Calculated properties

* Zr2VRu3Si3 (Amm2), +3.6% shear strain between [100] and [010]: PBE net magnetic moment 0.15 μB/atom
* Fe3Co2Pd (P4/mmm, no. 123): PBEsol net magnetic moment 2.04 μB/atom
* TaVSe5 (I4mm, no. 107): revPBE net magnetic moment 0.12 μB/atom
* K2Mn2O3 (P21/c, no. 14), biaxially strained by -2.25% in the (100) plane: LDA net magnetic moment 1.43 μB/atom
* WTi3O8 (Cmmm): r²SCAN net magnetic moment 0.16 μB/atom
* HfZrCrN3 (P3m1): AM05 (remark: not the ground state) net magnetic moment 0.31 μB/atom
* Cs6Cr2O5 (Cm): WC net magnetic moment 0.32 μB/atom
* TiVO4 (Pc, no. 7), uniaxial strain ∥ [001]: +1%: PBE net magnetic moment 0.17 μB/atom
* CrMnTe2 (Pnnm, no. 58): LDA net magnetic moment 0.00 μB/atom
* CsMnP (P4/nmm, no. 129), magnetic moments reversed on every other (100) plane: LDA net magnetic moment 0.00 μB/atom
* CrN (I4/mmm), at 10 GPa: HSE06 net magnetic moment 0.00 μB/atom
* ThCr2Si2-type PrCo2Si2, under biaxial strain of +1.6% in the (001) plane, other dimensions fixed: PBE (remark: doubtful: the cells may be in different spin or electronic states, so their differences needn't come from the stated change) net magnetic moment 0.51 μB/atom